Crystal & Symmetry & Case & Theory & Remark & Result & experiment \\
\hline
Ba2 Mn1 O6 U1 & Fm-3m & - & DFT (PBEsol) & doubtful: the cell is unstable against strain in DFT & second-order elastic constant C11 -128.8 GPa; second-order elastic constant C12 204.5 GPa; second-order elastic constant C44 55.95 GPa & - \\
Fe1 Mo4 Ta5 & P4/mmm & V(Mo)^0 (14-fold site), 40-atom supercell & SOGGA11 & - & DOS within ~0.4 eV of EF 0.773 states/eV per atom; degree of spin polarisation around EF 4.52 %; total spin magnetic moment of the cell 2.129 μB; largest local magnetic moment (spin contribution) 0.869 μB & - \\
O1 Pb1 & P212121 & - & DFT (LDA) & - & calculated band gap 1.98 eV & O1 Pb1 (phase not stated): band gap = 2.0 eV \\
K1 Na2 Rb1 Se2 & P4mm & - & DFT (r2SCAN) & - & me* 0.27 m₀ & - \\
layered perovskite Sr2RuO4 & I4/mmm & - & DFT (r2SCAN) & - & cell length a 3.851 Å; lattice constant c 12.79 Å; theoretical density 5.957 g cm⁻³; mean NN distance 2.115 Å; mean separation ⟨d⟩ between ruthenium and its 6 closest neighbors 1.976 Å & a = 3.871, c = 12.702 Å (K2NiF4 type), density = 5.911 g/cm³ (K2NiF4 type) \\
Cr1 Mo4 V8 & C2/m & (100)-oriented surface, 8.5 Å thick film & SevenNet-l3i5 (machine-learned potential) & - & surface energy per unit area 3.27 J/m² & - \\
PdAuAl4 & P4/mmm & (101) surface, 13.7 Å film & optB88-vdW & doubtful: it includes the strain energy of another functional's geometry & surface energy per unit area 1.25 J/m² & - \\
Ag3 In1 Sn2 & Cmcm & (010)-oriented surface, 4.3 Å thick film & DFT (PBEsol) & - & surface energy per unit area 0.78 J/m² & - \\
Ga2 In2 S3 Se1 & R3m & V(In)^0 (site 2 of 2), 32-atom supercell & rVV10 & doubtful & total spin magnetic moment of the cell 0.184 μB; largest local magnetic moment (spin contribution) 0.065 μB & - \\
Cu1 Rb2 S4 V1 & Fddd & Mo(V), 1/4 substitution & DFT (r2SCAN) & - & cell length a 5.441 Å; lattice constant b 13.51 Å; lattice constant c 23.62 Å; average bond length at the dopant site (4 nearest neighbors) 2.255 Å; volumetric strain based on volume per atom 0.911 % & - \\
ordered Si0.5Sn0.5 & C2 & Sb(Sn) (site 3 of 5), 1/15 substitution & SevenNet-l3i5 (machine-learned potential) & - & substitution energy 0.25 eV & - \\
As2 Sb1 Sn1 & R3m & Cd(Sb), 1/7 substitution & r²SCAN+rVV10 & - & cell length a 3.958 Å; lattice constant c 22.00 Å; average bond length at the dopant site (3 nearest neighbors) 2.802 Å; volumetric strain based on volume per atom -3.225 % & - \\
C5 Hf1 Nb2 Ta2 & R-3m & W(Ta), 1/8 substitution & hybrid DFT (HSE06) & - & substitution energy 1.97 eV & - \\
Y5PdIn4 & P4/mmm & (101) surface, 13.8 Å film & DFT (r2SCAN) & - & workfunction 3.64 eV & - \\
TiPt & Pnma & (001) surface, 10.9 Å film & DFT (r2SCAN) & doubtful: it includes the strain energy of another functional's geometry & surface energy per unit area 2.06 J/m² & - \\
Ag1 Ga1 Te2 & R3m & Sb(Te) (next to 1 Ag and 3 Ga), 1/14 substitution & revTPSS & - & DOS within ~0.4 eV of EF 0.225 states/eV per atom & - \\
N2 Y1 Zr1 & R-3m & Nb(Zr), 1/7 substitution & r²SCAN+SOC & - & DOS within ~0.4 eV of EF 0.229 states/eV per atom & - \\
Mo2 Ta5 & R-3m & (0001)-oriented surface, 19.5 Å thick film & EAM (force field) & - & surface energy per unit area 2.77 J/m² & - \\
Cd1 K4 Mg1 Sn2 & P-6m2 & (11-20)-oriented surface, 7.8 Å thick film & hybrid DFT (HSE06) & - & VBM depth below vacuum 2.79 eV & - \\
stage-2 lithiated graphite (LiC12) & - & - & rev-vdW-DF2 & - & formation energy per atom -0.06 eV/atom & - \\
Ge3 Pd2 & Pnma & (001)-oriented surface, 6.3 Å thick film & DFT (r2SCAN) & - & DOS within ~0.2 eV of EF 0.451 states/eV per atom & - \\
Al3 Ga1 In2 Se6 & Cm & - & r²SCAN+D3(BJ) & doubtful & me* 0.45 m₀ & - \\
Ge1 O4 Zr1 & I41/amd & (110)-oriented surface, 4.7 Å thick film & rigid-ion Morse (force field) & - & surface energy per unit area 1.94 J/m² & - \\
Ag1 Au1 In3 Pt1 Y3 & P3 & Ag(In)^0, 27-atom supercell & hybrid DFT (HSE06) & doubtful & DOS within ~0.4 eV of EF 0.394 states/eV per atom & - \\
Ni4 Sn6 Y1 & I-42m & (001)-oriented surface, 13.9 Å thick film & r²SCAN+rVV10 & - & workfunction 4.57 eV & - \\
P1 Pu1 & Fm-3m & S(P), 1/16 substitution & DFT (PBEsol) & - & DOS within ~0.4 eV of EF 2.855 states/eV per atom; degree of spin polarisation around EF 93.54 %; total spin magnetic moment of the cell 79.13 μB; largest local magnetic moment (spin contribution) 4.555 μB & - \\
SrCaScCuO6 & F-43m & - & hybrid DFT (HSE06) & doubtful: it includes the strain energy of another functional's geometry & alloy formation enthalpy from the Fm-3m parent compounds Sr2ScCuO6 and Ca2ScCuO6 3.299 meV per atom & - \\
Mg1 O3 Zn2 & P-3m1 & (10-10)-oriented surface, 5.2 Å thick film & HSE12s & doubtful: it includes the strain energy of another functional's geometry & surface energy per unit area 2.41 J/m² & - \\
CuHg2GaTe4 & I-42m & - & DFT (PBEsol) & - & V/N 30.5 Å3/atom & - \\
Ba2 O6 Pd1 Zr1 & Fm-3m & - & DFT (PBEsol) & - & calculated largest eigenvalue gap in the neighborhood of the Fermi level 1.177 eV; calculated HOMO-LUMO gap 1.177 eV & - \\
pyrite-type GeN2 & - & - & hybrid DFT (HSE06) & doubtful & formation energy per atom 0.28 eV/atom & - \\
Ca1 Se2 Y1 & P4/mmm & S(Se) (next to 4 Ca and 2 Y), 25% S doping & DFT (PBEsol) & - & DOS within ~0.4 eV of EF 0.302 states/eV per atom & - \\